Relaxed structures from a DFT study of W on Ge's site at the 30° Shockley partial in Ge (Fd-3m)

They can include metastable forms and reference structures, such as a clean host or a free molecule. Learned potentials proposed many of the starting structures, and made any amorphous part.

The defect in the dipole's cell (Ge575W), relaxed in r2SCAN:
576
Lattice="21.4749 -19.7064 0.976 20.3655 19.7064 -0.8394 0 0 16.0607" pbc="T T T"
Ge 12.512 9.408 -0.343
Ge 28.771 10.262 -0.276
Ge 17.228 6.139 -0.165
Ge 26.5 6.964 -0.184
Ge 19.525 9.415 -0.153
Ge 26.474 9.415 -0.196
Ge 14.853 10.22 -0.223
Ge 14.877 12.689 -0.201
Ge 21.954 2.86 -0.05
Ge 17.283 3.682 -0.095
Ge 24.257 3.686 -0.075
Ge 24.195 6.14 -0.134
Ge 19.549 6.956 -0.135
Ge 21.844 10.234 -0.147
Ge 21.847 12.693 -0.118
Ge 17.21 13.517 -0.132
Ge 24.163 13.514 -0.144
Ge 24.195 15.971 -0.077
Ge 17.258 15.98 -0.042
Ge 19.599 16.804 -0.029
Ge 19.761 -0.415 0.088
Ge 15.202 0.404 0.073
Ge 22.063 0.405 0.069
Ge 12.934 -0.428 0.155
Ge 12.969 -2.897 0.287
Ge 26.908 -2.86 0.268
Ge 29.316 -6.975 0.418
Ge 31.617 -3.659 0.435
Ge 10.745 -6.294 0.463
Ge 31.65 -6.142 0.514
Ge 10.738 -3.889 0.46
Ge 8.407 -7.015 0.586
Ge 6.132 -2.893 0.702
Ge 33.998 -2.999 0.781
Ge 6.186 -0.408 0.876
Ge 3.926 0.425 0.978
Ge 41.225 -0.43 1.13
Ge 34.519 -0.657 1.216
Ge 38.923 0.409 1.221
Ge 4.218 2.883 1.204
Ge 6.59 3.681 1.281
Ge 6.638 6.147 1.367
Ge 34.587 3.8 1.523
Ge 34.601 6.235 1.548
Ge 8.989 6.928 1.578
Ge 11.34 10.248 1.636
Ge 32.286 3.04 1.726
Ge 13.712 6.13 1.744
Ge 29.964 7.023 1.683
Ge 29.945 9.46 1.7
Ge 9.591 -0.649 1.795
Ge 11.432 2.808 1.752
Ge 13.755 3.665 1.831
Ge 27.676 6.158 1.811
Ge 16.041 6.951 1.825
Ge 16.029 9.414 1.801
Ge 25.314 10.229 1.82
Ge 25.31 12.679 1.844
Ge 18.465 2.861 1.938
Ge 25.436 2.867 1.932
Ge 20.778 3.68 1.944
Ge 27.729 3.703 1.868
Ge 20.718 6.136 1.882
Ge 23.031 6.955 1.873
Ge 23.003 9.41 1.857
Ge 18.356 10.235 1.85
Ge 18.367 12.698 1.877
Ge 20.693 13.519 1.898
Ge 25.587 0.412 2.026
Ge 20.736 15.978 1.971
Ge 23.06 16.805 1.953
Ge 16.294 -0.418 2.134
Ge 23.28 -0.415 2.064
Ge 30.347 -0.371 2.06
Ge 11.744 0.382 2.134
Ge 18.596 0.408 2.092
Ge 18.732 -16.819 2.221
Ge 21.058 -15.985 2.176
Ge 21.079 -3.685 2.208
Ge 16.425 -2.873 2.225
Ge 23.394 -2.869 2.213
Ge 21.127 -13.526 2.252
Ge 16.535 -12.663 2.312
Ge 23.455 -12.708 2.264
Ge 16.531 -10.218 2.334
Ge 23.479 -10.245 2.296
Ge 18.842 -9.408 2.293
Ge 25.81 -9.433 2.342
Ge 18.819 -6.955 2.279
Ge 25.806 -6.966 2.321
Ge 14.174 -6.158 2.348
Ge 21.133 -6.14 2.267
Ge 14.131 -3.705 2.292
Ge 28.108 -3.672 2.314
Ge 28.139 -6.145 2.4
Ge 9.576 -3.006 2.434
Ge 30.442 -2.827 2.397
Ge 30.485 -10.295 2.508
Ge 11.897 -9.449 2.462
Ge 11.882 -7.012 2.482
Ge 32.527 0.74 2.515
Ge 32.835 -6.977 2.564
Ge 7.251 -6.212 2.612
Ge 7.27 -3.774 2.654
Ge 35.178 -6.189 2.77
Ge 35.242 -3.72 2.826
Ge 7.564 0.375 2.799
Ge 37.57 -2.815 2.918
Ge 2.801 -0.428 2.977
Ge 0.512 0.415 3.034
Ge 37.449 -0.303 3.087
Ge 7.792 2.821 3.27
W 35.022 0.348 3.387
Ge 35.622 2.773 3.484
Ge 10.172 6.073 3.623
Ge 33.438 7.027 3.579
Ge 10.167 3.578 3.684
Ge 31.116 3.901 3.709
Ge 31.1 6.308 3.704
Ge 12.509 6.929 3.724
Ge 12.513 9.412 3.675
Ge 28.789 10.245 3.737
Ge 26.512 6.969 3.826
Ge 26.481 9.421 3.817
Ge 14.851 10.229 3.796
Ge 14.87 12.701 3.816
Ge 14.953 2.851 3.883
Ge 28.896 2.894 3.872
Ge 17.276 3.675 3.922
Ge 24.265 3.684 3.934
Ge 17.221 6.134 3.851
Ge 24.207 6.14 3.878
Ge 19.543 6.954 3.88
Ge 19.524 9.414 3.86
Ge 21.844 10.235 3.867
Ge 21.854 12.694 3.892
Ge 17.199 13.535 3.877
Ge 24.172 13.515 3.867
Ge 17.236 16.005 3.939
Ge 24.214 15.974 3.929
Ge 29.001 0.423 3.974
Ge 21.962 2.862 3.96
Ge 19.575 16.817 3.984
Ge 19.809 -0.412 4.088
Ge 26.714 -0.407 4.07
Ge 15.078 0.4 4.121
Ge 22.111 0.408 4.065
Ge 22.197 -16.819 4.169
Ge 17.549 -15.984 4.237
Ge 24.54 -15.99 4.194
Ge 17.601 -3.69 4.232
Ge 24.576 -3.692 4.242
Ge 19.905 -2.867 4.204
Ge 12.768 -0.453 4.232
Ge 17.655 -13.527 4.299
Ge 24.608 -13.529 4.274
Ge 19.971 -12.701 4.267
Ge 26.949 -12.722 4.34
Ge 19.991 -10.241 4.298
Ge 22.312 -9.424 4.299
Ge 15.348 -6.962 4.344
Ge 22.298 -6.964 4.284
Ge 24.622 -6.151 4.311
Ge 17.655 -6.143 4.288
Ge 12.971 -2.9 4.309
Ge 26.894 -2.859 4.28
Ge 13.071 -10.25 4.437
Ge 26.979 -10.252 4.364
Ge 15.37 -9.41 4.353
Ge 29.329 -6.964 4.437
Ge 29.319 -9.446 4.486
Ge 10.698 -6.166 4.487
Ge 31.67 -6.13 4.537
Ge 10.681 -3.704 4.491
Ge 31.664 -3.643 4.469
Ge 8.404 -7.015 4.602
Ge 6.175 -2.925 4.705
Ge 34.043 -2.914 4.847
Ge 6.382 -0.458 4.82
Ge 4.077 0.407 4.934
Ge 41.108 -0.411 5.123
Ge 32.391 0.708 5.068
Ge 38.779 0.436 5.156
Ge 4.24 2.875 5.202
Ge 6.604 3.675 5.274
Ge 6.649 6.145 5.37
Ge 34.591 3.832 5.488
Ge 34.424 -0.554 5.567
Ge 34.596 6.259 5.577
Ge 8.997 6.931 5.588
Ge 32.3 3.069 5.653
Ge 29.958 7.031 5.749
Ge 29.943 9.466 5.744
Ge 11.345 10.256 5.655
Ge 11.402 2.79 5.782
Ge 13.702 6.117 5.764
Ge 27.67 6.16 5.832
Ge 16.035 6.943 5.841
Ge 16.028 9.408 5.813
Ge 25.313 10.226 5.835
Ge 30.293 -0.371 5.943
Ge 18.471 2.86 5.948
Ge 13.738 3.647 5.851
Ge 27.719 3.703 5.874
Ge 20.721 6.136 5.893
Ge 23.033 6.954 5.883
Ge 23.003 9.408 5.869
Ge 18.355 10.234 5.86
Ge 18.369 12.7 5.879
Ge 25.305 12.675 5.863
Ge 20.696 13.521 5.903
Ge 25.428 2.868 5.952
Ge 20.782 3.68 5.954
Ge 20.743 15.983 5.967
Ge 23.069 16.81 5.954
Ge 16.331 -0.42 6.099
Ge 23.257 -0.415 6.102
Ge 18.624 0.408 6.072
Ge 25.556 0.413 6.071
Ge 18.712 -16.812 6.209
Ge 21.048 -15.988 6.189
Ge 21.076 -3.686 6.225
Ge 16.43 -2.874 6.231
Ge 23.389 -2.869 6.228
Ge 21.119 -13.527 6.265
Ge 16.537 -12.66 6.321
Ge 23.448 -12.704 6.281
Ge 23.477 -10.241 6.311
Ge 18.842 -9.407 6.311
Ge 18.817 -6.954 6.299
Ge 25.808 -6.96 6.336
Ge 21.131 -6.141 6.285
Ge 14.136 -3.708 6.313
Ge 28.108 -3.661 6.327
Ge 11.574 0.356 6.257
Ge 16.531 -10.216 6.353
Ge 11.897 -9.453 6.45
Ge 25.809 -9.428 6.359
Ge 11.886 -7.018 6.446
Ge 14.179 -6.16 6.356
Ge 28.142 -6.136 6.412
Ge 30.448 -2.81 6.4
Ge 30.491 -10.29 6.522
Ge 32.839 -6.965 6.591
Ge 7.244 -6.219 6.633
Ge 9.544 -2.996 6.582
Ge 7.248 -3.783 6.701
Ge 35.185 -6.177 6.799
Ge 35.233 -3.702 6.892
Ge 2.846 -0.42 6.91
Ge 7.383 0.413 6.918
Ge 37.586 -2.881 6.957
Ge 0.542 0.42 6.97
Ge 37.759 -0.412 7.238
Ge 9.522 -0.644 7.254
Ge 7.756 2.844 7.301
Ge 35.487 0.471 7.525
Ge 35.64 2.947 7.492
Ge 10.163 6.078 7.641
Ge 33.43 7.039 7.604
Ge 10.149 3.586 7.705
Ge 31.149 3.733 7.729
Ge 31.137 6.192 7.718
Ge 12.505 6.928 7.74
Ge 12.515 9.41 7.69
Ge 26.5 6.963 7.843
Ge 26.474 9.414 7.833
Ge 14.854 10.222 7.809
Ge 28.771 10.262 7.756
Ge 14.883 12.693 7.832
Ge 14.968 2.849 7.895
Ge 28.873 2.896 7.886
Ge 17.285 3.679 7.934
Ge 17.23 6.136 7.862
Ge 24.195 6.139 7.894
Ge 19.55 6.956 7.892
Ge 19.526 9.416 7.872
Ge 21.845 10.235 7.88
Ge 21.847 12.695 7.905
Ge 17.219 13.512 7.895
Ge 24.163 13.515 7.882
Ge 24.194 15.973 7.946
Ge 29.093 0.447 7.968
Ge 21.953 2.86 7.976
Ge 24.256 3.685 7.951
Ge 17.276 15.974 7.97
Ge 19.614 16.807 8
Ge 19.764 -0.415 8.114
Ge 26.781 -0.41 8.064
Ge 15.203 0.403 8.104
Ge 22.067 0.405 8.089
Ge 22.21 -16.818 8.171
Ge 24.555 -15.994 8.194
Ge 17.592 -3.688 8.249
Ge 19.897 -2.869 8.22
Ge 12.934 -0.428 8.186
Ge 17.606 -15.974 8.252
Ge 17.655 -13.514 8.318
Ge 24.615 -13.531 8.279
Ge 19.975 -12.7 8.285
Ge 26.958 -12.728 8.348
Ge 19.993 -10.24 8.313
Ge 22.314 -9.423 8.316
Ge 22.301 -6.963 8.299
Ge 17.644 -6.142 8.305
Ge 24.625 -6.148 8.326
Ge 24.574 -3.687 8.257
Ge 12.969 -2.898 8.317
Ge 26.897 -2.863 8.297
Ge 26.983 -10.255 8.376
Ge 15.362 -9.415 8.372
Ge 15.336 -6.966 8.363
Ge 13.048 -10.224 8.462
Ge 29.322 -9.44 8.499
Ge 29.329 -6.954 8.453
Ge 10.745 -6.295 8.494
Ge 10.738 -3.889 8.491
Ge 31.672 -3.603 8.494
Ge 8.407 -7.014 8.617
Ge 31.665 -6.101 8.554
Ge 6.131 -2.893 8.727
Ge 34.041 -2.839 8.898
Ge 6.18 -0.407 8.89
Ge 3.918 0.429 8.985
Ge 41.293 -0.427 9.137
Ge 39.019 0.426 9.2
Ge 4.218 2.884 9.227
Ge 6.591 3.683 9.308
Ge 6.64 6.15 9.395
Ge 34.253 -0.401 9.46
Ge 34.563 3.784 9.551
Ge 34.583 6.223 9.589
Ge 8.992 6.932 9.607
Ge 29.956 7.028 9.72
Ge 29.942 9.465 9.736
Ge 11.346 10.257 9.666
Ge 9.584 -0.648 9.821
Ge 11.431 2.807 9.781
Ge 32.261 3.013 9.772
Ge 13.713 6.126 9.774
Ge 27.67 6.16 9.843
Ge 16.035 9.405 9.826
Ge 25.314 10.229 9.85
Ge 13.755 3.663 9.86
Ge 27.715 3.704 9.901
Ge 20.719 6.136 9.911
Ge 16.045 6.944 9.852
Ge 23.032 6.955 9.903
Ge 23.003 9.411 9.886
Ge 18.36 10.229 9.878
Ge 18.377 12.691 9.905
Ge 25.308 12.681 9.872
Ge 20.701 13.515 9.926
Ge 18.467 2.86 9.968
Ge 25.424 2.867 9.963
Ge 20.78 3.679 9.973
Ge 20.748 15.973 9.999
Ge 23.07 16.805 9.982
Ge 23.266 -0.416 10.093
Ge 30.098 -0.393 10.069
Ge 18.604 0.407 10.122
Ge 25.567 0.412 10.055
Ge 18.759 -16.808 10.227
Ge 21.081 -15.982 10.202
Ge 21.074 -3.688 10.238
Ge 23.386 -2.87 10.242
Ge 16.299 -0.418 10.165
Ge 11.739 0.381 10.164
Ge 21.134 -13.523 10.279
Ge 16.525 -12.676 10.343
Ge 23.461 -12.708 10.293
Ge 23.479 -10.246 10.325
Ge 18.837 -9.414 10.324
Ge 18.815 -6.96 10.31
Ge 21.129 -6.144 10.297
Ge 14.131 -3.704 10.323
Ge 28.089 -3.684 10.348
Ge 16.427 -2.872 10.255
Ge 16.524 -10.226 10.368
Ge 25.808 -9.435 10.372
Ge 25.799 -6.971 10.351
Ge 14.174 -6.156 10.38
Ge 28.128 -6.151 10.431
Ge 30.409 -2.824 10.425
Ge 32.236 0.656 10.418
Ge 30.49 -10.288 10.537
Ge 11.894 -9.444 10.499
Ge 11.88 -7.007 10.517
Ge 9.574 -3.004 10.463
Ge 32.844 -6.962 10.595
Ge 7.249 -6.21 10.642
Ge 7.268 -3.772 10.683
Ge 35.193 -6.179 10.802
Ge 7.551 0.375 10.825
Ge 35.245 -3.709 10.878
Ge 37.609 -2.9 10.964
Ge 2.832 -0.429 11
Ge 0.554 0.418 11.059
Ge 37.898 -0.442 11.192
Ge 35.652 0.403 11.335
Ge 7.789 2.82 11.299
Ge 35.7 2.889 11.497
Ge 33.43 7.023 11.615
Ge 10.165 3.576 11.713
Ge 31.102 3.893 11.744
Ge 10.171 6.071 11.651
Ge 31.094 6.301 11.736
Ge 12.515 9.407 11.702
Ge 12.509 6.924 11.751
Ge 26.478 9.422 11.849
Ge 14.856 10.214 11.818
Ge 28.786 10.249 11.771
Ge 14.883 12.679 11.835
Ge 14.953 2.851 11.913
Ge 28.875 2.893 11.907
Ge 17.222 6.132 11.881
Ge 24.205 6.14 11.91
Ge 19.545 6.952 11.91
Ge 26.51 6.969 11.86
Ge 19.526 9.412 11.891
Ge 21.845 10.233 11.897
Ge 21.855 12.693 11.925
Ge 17.215 13.506 11.915
Ge 24.173 13.515 11.899
Ge 28.914 0.422 12.049
Ge 21.96 2.862 11.993
Ge 17.278 3.673 11.953
Ge 24.263 3.683 11.97
Ge 17.268 15.968 11.995
Ge 24.217 15.974 11.963
Ge 19.603 16.804 12.022
Ge 19.813 -0.412 12.124
Ge 26.652 -0.415 12.119
Ge 22.117 0.408 12.106
Ge 22.214 -16.816 12.201
Ge 24.553 -15.988 12.224
Ge 19.905 -2.867 12.236
Ge 15.079 0.4 12.151
Ge 17.634 -15.974 12.263
Ge 17.669 -13.516 12.329
Ge 24.614 -13.527 12.304
Ge 19.984 -12.699 12.298
Ge 19.992 -10.24 12.328
Ge 22.312 -9.426 12.33
Ge 22.294 -6.967 12.315
Ge 24.615 -6.156 12.342
Ge 17.654 -6.144 12.319
Ge 17.6 -3.691 12.264
Ge 24.563 -3.697 12.273
Ge 12.97 -2.898 12.339
Ge 26.876 -2.866 12.312
Ge 12.766 -0.452 12.262
Ge 26.954 -12.719 12.369
Ge 26.982 -10.25 12.394
Ge 15.368 -9.413 12.386
Ge 15.347 -6.963 12.375
Ge 13.068 -10.252 12.472
Ge 29.323 -9.441 12.515
Ge 29.332 -6.958 12.464
Ge 10.695 -6.161 12.519
Ge 10.678 -3.699 12.522
Ge 31.687 -3.614 12.494
Ge 8.402 -7.011 12.633
Ge 31.672 -6.109 12.56
Ge 6.176 -2.923 12.737
Ge 34.077 -2.871 12.879
Ge 6.381 -0.458 12.856
Ge 4.076 0.405 12.978
Ge 32.318 0.642 12.975
Ge 41.239 -0.431 13.188
Ge 38.967 0.42 13.247
Ge 4.241 2.874 13.238
Ge 34.449 -0.44 13.28
Ge 6.605 3.673 13.306
Ge 6.649 6.143 13.402
Ge 34.589 3.779 13.525
Ge 32.296 2.996 13.65
Ge 34.595 6.22 13.593
Ge 8.996 6.927 13.617
Ge 11.343 10.249 13.679
Ge 11.4 2.789 13.811
Ge 13.701 6.116 13.794
Ge 29.957 7.029 13.78
Ge 16.028 9.404 13.843
Ge 29.942 9.466 13.773
Ge 13.737 3.646 13.88
Ge 27.717 3.704 13.914
Ge 20.72 6.136 13.925
Ge 27.669 6.16 13.866
Ge 16.035 6.94 13.871
Ge 23.032 6.954 13.916
Ge 23.002 9.409 13.902
Ge 18.357 10.227 13.895
Ge 25.312 10.226 13.867
Ge 18.373 12.689 13.923
Ge 25.304 12.676 13.896
Ge 20.699 13.514 13.941
Ge 30.28 -0.365 13.975
Ge 18.471 2.861 13.981
Ge 25.427 2.867 13.989
Ge 20.782 3.68 13.988
Ge 20.751 15.974 14.012
Ge 23.075 16.807 13.992
Ge 16.331 -0.419 14.13
Ge 18.625 0.409 14.106
Ge 25.56 0.413 14.14
Ge 21.076 -15.984 14.227
Ge 23.259 -0.415 14.153
Ge 18.752 -16.812 14.253
Ge 21.129 -13.524 14.299
Ge 23.455 -12.703 14.312
Ge 23.478 -10.242 14.341
Ge 18.839 -9.412 14.341
Ge 18.815 -6.958 14.33
Ge 21.129 -6.144 14.317
Ge 14.136 -3.707 14.343
Ge 21.075 -3.687 14.258
Ge 16.43 -2.874 14.262
Ge 23.388 -2.871 14.264
Ge 11.572 0.356 14.288
Ge 16.534 -12.677 14.353
Ge 16.528 -10.227 14.382
Ge 25.809 -9.431 14.389
Ge 25.804 -6.965 14.364
Ge 14.178 -6.159 14.386
Ge 28.136 -6.144 14.439
Ge 28.099 -3.672 14.352
Ge 30.427 -2.812 14.409
Ge 11.896 -9.451 14.48
Ge 11.885 -7.015 14.476
Ge 30.489 -10.294 14.551
Ge 32.837 -6.975 14.607
Ge 9.543 -2.994 14.614
Ge 7.243 -6.217 14.666
Ge 7.247 -3.781 14.734
Ge 35.191 -6.212 14.807
Ge 35.245 -3.756 14.866
Ge 37.591 -2.9 14.986
Ge 2.865 -0.424 14.973
Ge 7.381 0.412 14.956
Ge 0.569 0.413 15.057
Ge 37.794 -0.428 15.235
Ge 9.522 -0.643 15.289
Ge 35.509 0.448 15.319
Ge 7.755 2.843 15.335
Ge 35.652 2.921 15.526
Ge 33.439 7.027 15.622
Ge 10.148 3.585 15.736
Ge 31.165 3.717 15.737
Ge 10.162 6.077 15.672
Ge 31.146 6.179 15.738
Ge 12.503 6.927 15.769
Ge 14.967 2.851 15.925
Ge 28.889 2.891 15.916
Ge 29.176 0.448 16.046
Ge 26.841 -0.404 16.123
Ge 22.214 -16.82 16.218
Ge 24.556 -15.996 16.231
Ge 17.614 -15.987 16.288
Ge 17.658 -13.522 16.349
Ge 24.614 -13.534 16.314
Ge 19.977 -12.702 16.316
Ge 19.994 -10.241 16.344
Ge 22.315 -9.422 16.346
Ge 22.304 -6.962 16.33
Ge 17.644 -6.142 16.336
Ge 17.592 -3.688 16.28
Ge 24.582 -3.685 16.289
Ge 19.897 -2.869 16.252
Ge 26.955 -12.733 16.38
Ge 26.978 -10.262 16.407
Ge 15.363 -9.416 16.399
Ge 15.336 -6.967 16.391
Ge 24.629 -6.146 16.357
Ge 13.052 -10.233 16.483
Ge 29.315 -9.455 16.529
